crystal	case	method	remark	stable charge state across the 4H-SiC band gap [e]
substitutional P at the C site near the interface between SiO2 and the polar faces of 4H-SiC	in 4H-SiC, 1.2 Å from Si-face SiO2/4H-SiC(0001) interface 1, site coordinated by 4 Si	r²SCAN	one site in one model; shallow levels aren't counted	1